Calculated properties

diffusion of the pair of substitutional B and a vacancy on Si sites along the (211) twin boundary in C11b WSi2
functional: RPBE
remark: not checked against measurements
barrier height for diffusive migration along [1$\bar{2}$0]: 1.66 eV
barrier height for diffusive migration along [21$\bar{5}$]: 1.66 eV
minimum migration barrier over directions, relative to the bulk value: 1.02 eV

diffusion of the pair of substitutional Cl and a vacancy on Si sites in bulk fluorite NiSi2
functional: DFT (r2SCAN)
remark: not checked against measurements
diffusion barrier: 1.80 eV

Ag, Pt–vacancy pair moving on the Ag sublattice, path: the lowest for long-range travel
functional: RPBE
activation energy for migration: 1.07 eV

hexagonal MoC [P$\bar{6}$m2], Zr diffusing by the vacancy mechanism, on Mo's site, paired with a vacancy of Mo
functional: optB86b-vdW on r2SCAN geometries
remark: not checked against measurements; activation energies built on it missed their lab check
in-plane migration barrier, (001) plane: 3.08 eV
upper bound on the migration barrier for three-dimensional diffusion: 3.08 eV
energy of the highest solute–vacancy exchange transition state above the lowest-energy solute–vacancy pair: 1.57 eV

TiTaN2 [I41/amd], Pt migration by the vacancy mechanism, an ordered alloy, on N's site, paired with a vacancy of N
functional: RPBE on r2SCAN geometries
remark: not checked against measurements; activation energies built on it missed their lab check
energy barrier for migration parallel to [010]: 2.55 eV
upper bound on the migration barrier for three-dimensional diffusion: 2.63 eV
energy of the highest solute–vacancy exchange transition state above the lowest-energy solute–vacancy pair: 1.84 eV

substitutional P–V_Ni pair diffusion along the Σ3 (112)[1$\bar{1}$0] symmetric tilt grain boundary in CsCl-type NiAl
functional: DFT (PBEsol)
remark: not checked against measurements; a path might leave an antisite behind; may depend on the cell's width; a lower path may exist
barrier height for diffusive migration along [1$\bar{1}$0]: 2.55 eV
minimum migration barrier over directions, relative to the bulk value: 0.59 eV
migration barrier in the easiest direction minus the bulk's, plus the segregation energy: -0.53 eV

hexagonal TaN [P$\bar{6}$2m], Fe hopping between interstitial positions
functional: optB86b-vdW on r2SCAN geometries
remark: not checked against measurements; a lower path may be missing
energy barrier for migration parallel to [001]: 1.58 eV
upper bound on the migration barrier for three-dimensional diffusion: 2.35 eV

cubic ZrC [Fm$\bar{3}$m], Os hopping between interstitial positions
functional: RPBE on r2SCAN geometries
remark: not checked against measurements
3D migration barrier: 0.91 eV
solution energy at the highest saddle point, relative to bulk Os: 8.91 eV

diffusion of the N vacancy along the Σ5 (210)[001] symmetric tilt grain boundary in rock-salt ZrN
functional: RPBE
remark: not checked against measurements
barrier height for diffusive migration along [001]: 1.88 eV
barrier height for diffusive migration along [1$\bar{2}$0]: 2.10 eV
minimum migration barrier over directions, relative to the bulk value: -1.34 eV
migration barrier in the easiest direction minus the bulk's, plus the segregation energy: -1.09 eV

orthorhombic MoN [Pnma], Fe diffusing by the vacancy mechanism, on Mo's site, paired with a vacancy of Mo, axes b < c < a
functional: PBEsol on r2SCAN geometries
remark: not checked against measurements; the perfect host can distort, which makes this less sure; activation energies built on it missed their lab check
energy barrier for migration parallel to [010]: 2.35 eV
upper estimate of the hopping barrier for two-dimensional migration within the (100) plane: 2.84 eV
upper bound on the migration barrier for three-dimensional diffusion: 3.23 eV
energy of the highest solute–vacancy exchange transition state above the lowest-energy solute–vacancy pair: 1.25 eV

cubic Al [Fm$\bar{3}$m], Rh diffusing by the vacancy mechanism, on Al's site, paired with a vacancy of Al
functional: PBEsol on r2SCAN geometries
remark: not checked against measurements
3D migration barrier: 1.43 eV
energy of the highest solute–vacancy exchange transition state above the lowest-energy solute–vacancy pair: 1.43 eV
solute–vacancy binding energy (positive = attractive): -0.01 eV

diffusion of the pair of substitutional F and a vacancy on N sites along the Σ5 (310)[001] symmetric tilt grain boundary in rock-salt TiN
functional: RPBE
remark: not checked against measurements
barrier height for diffusive migration along [001]: 2.88 eV
barrier height for diffusive migration along [1$\bar{3}$0]: 2.39 eV
minimum migration barrier over directions, relative to the bulk value: -0.23 eV
migration barrier in the easiest direction minus the bulk's, plus the segregation energy: -1.98 eV

θ-Al2O3 [C2/m], Be migration by the vacancy mechanism, path: the lowest for long-range travel along one line, on Al's site, paired with a vacancy of Al, charge -4
functional: DFT (PBEsol)
remark: the pair may not be bound; not checked against measurements
activation energy for migration: 2.22 eV

V2AlC [P63/mmc], Ge migration by the interstitial mechanism
functional: PBEsol on r2SCAN geometries
remark: not checked against measurements
in-plane migration barrier, (001) plane: 0.20 eV
upper bound on the migration barrier for three-dimensional diffusion: 5.66 eV
solution energy at the highest saddle point, relative to bulk Ge: 3.56 eV

trigonal W$_2$C [P$\bar{3}$1m], Mg hopping between interstitial positions
functional: RPBE on r2SCAN geometries
remark: not checked against measurements
in-plane migration barrier, (001) plane: 1.10 eV
3D migration barrier: 1.99 eV
solution energy at the highest saddle point, relative to bulk Mg: 6.83 eV

bixbyite In$_2$O$_3$, Sc–vacancy pair moving on the In sublattice, path: the lowest for long-range travel, charge -3
functional: DFT (PBEsol)
remark: not checked against measurements
activation energy for migration: 2.09 eV

NbC [Fm-3m], Au migration by the interstitial mechanism
functional: optB86b-vdW on r2SCAN geometries
remark: not checked against measurements
3D migration barrier: 3.91 eV
solution energy at the highest saddle point, relative to bulk Au: 12.38 eV
relative energy of the true interstitial configuration, referenced to the most stable configuration with the atom on a host site: 2.09 eV
activation energy for migration as a true interstitial, with no stop on a host atom's site: 1.81 eV

tetragonal Ta$_4$N$_3$ [I4/mmm], Sb hopping between interstitial positions, vacancy-ordered rock-salt structure
functional: DFT (r2SCAN)
remark: not checked against measurements; the ideal crystal is unstable in this method; a lower path may be missing
in-plane migration barrier, (001) plane: 4.10 eV
upper bound on the migration barrier for three-dimensional diffusion: 4.88 eV
solution energy at the highest saddle point, relative to bulk Sb: 12.26 eV

tetragonal Ta$_4$N$_5$ [I4/m], Cr hopping between interstitial positions
functional: PBEsol on r2SCAN geometries
remark: not checked against measurements; a lower path may be missing
energy barrier for migration parallel to [001]: 5.03 eV
upper bound on the migration barrier for three-dimensional diffusion: 5.58 eV
solution energy at the highest saddle point, relative to bulk Cr: 6.36 eV

hexagonal Ti$_2$AlN [P6$_3$/mmc], Sn hopping between interstitial positions
functional: PBEsol on r2SCAN geometries
remark: not checked against measurements
in-plane migration barrier, (001) plane: 1.20 eV
upper bound on the migration barrier for three-dimensional diffusion: 12.70 eV
solution energy at the highest saddle point, relative to bulk Sn: 3.40 eV

BN [F-43m], S migration by the interstitial mechanism, path: the lowest for long-range travel, charge 0
functional: hybrid DFT (HSE06)
remark: not checked against measurements
activation energy for migration: 4.89 eV
migration volume ΔV$_m$ = ∂E$_m$/∂P: -0.7 Å^3
minimum ∂E$_m$/∂ε$_{biax}$ over orientations, (001) plane, tensile strain positive: -110 meV/%
dE_m/dε for in-plane biaxial strain, (001) plane (ε > 0 in tension, max. over orientations): 174 meV/%
min. dE_m/dε over orientations (uniaxial stress ∥ [110], tensile ε > 0): -147 meV/%
upper limit over orientations of the slope of hopping barrier versus tensile strain, uniaxial loading along [110]: 264 meV/%

hexagonal NbSi$_2$ [P6$_2$22], Ta diffusing by the vacancy mechanism, on Nb's site, paired with a vacancy of Nb
functional: DFT (r2SCAN)
remark: not checked against measurements; an upper bound; activation energies built on it missed their lab check
3D migration barrier: 5.05 eV
energy of the highest solute–vacancy exchange transition state above the lowest-energy solute–vacancy pair: 4.94 eV

cubic AuAl$_2$ [Fm$\bar{3}$m], W diffusing by the vacancy mechanism, on Al's site, paired with a vacancy of Al
functional: optB86b-vdW on r2SCAN geometries
remark: not checked against measurements; activation energies built on it missed their lab check
3D migration barrier: 2.15 eV
energy of the highest solute–vacancy exchange transition state above the lowest-energy solute–vacancy pair: 2.15 eV

orthorhombic RhSi [Pnma], Cu hopping between interstitial positions, axes b < a < c
functional: RPBE on r2SCAN geometries
remark: not checked against measurements
energy barrier for migration parallel to [010]: 0.89 eV
in-plane migration barrier, (100) plane: 1.41 eV
3D migration barrier: 1.64 eV
solution energy at the highest saddle point, relative to bulk Cu: 2.84 eV